First-principles data

When trigonal Ru$_6$Ir (P$\bar{3}$m1, no. 164) is calculated with r²SCAN, the lattice parameter along the a axis is 2.711 Å, the lattice parameter c is 30.04 Å, the mass per unit volume is 13.87 g/cm³, the mean NN distance is 2.642 Å, the d$_{min}$(Ru–first shell) is 2.612 Å and the distance from Ru to its farthest first-shell neighbor is 2.711 Å.
When tetragonal WMoO$_6$ (P4mm, no. 99) is calculated with GGA-PBE, the lattice parameter along the a axis is 5.313 Å, the mass per unit volume is 5.382 g/cm³, the mean NN distance is 1.815 Å, the d$_{min}$(O–first shell) is 1.709 Å and the distance from O to its farthest first-shell neighbor is 1.908 Å.